| formula | case | theory | remark | ⁷¹Ga QCC magnitude (C_Q), avg. of 8 sites where the metal is Ga [MHz] | ⁷¹Ga nuclear quadrupole coupling constant C_Q (smallest absolute value, 8 sites with Ga in that position) [MHz] | largest magnitude of the ⁷¹Ga quadrupole coupling constant C_Q over 8 sites where the metal is Ga [MHz] | standard deviation (1σ) of the magnitude of the ⁷¹Ga quadrupolar coupling constant C_Q over 8 sites where that atom is Ga [MHz] | mean magnitude of the ⁷¹Ga quadrupole coupling constant C_Q over the 5 sites bonded to 4 O [MHz] | mean magnitude of the ⁷¹Ga quadrupole coupling constant C_Q over the 3 sites bonded to 5 O [MHz] |
|---|---|---|---|---|---|---|---|---|---|
| amorphous In-Ga oxide (In:Ga = 3:1) | metal atom (of those within 4 Å) whose 1s level changes most at an O vacancy (charge +2) | LAK on r²SCAN geometries | such values missed their lab check; a learned potential made the glass; some sites aren't minima in HSE06; some sites include a lasting rearrangement of the glass | 20.0 | 10.4 | 30.7 | 7.1 | 22.4 | 16.2 |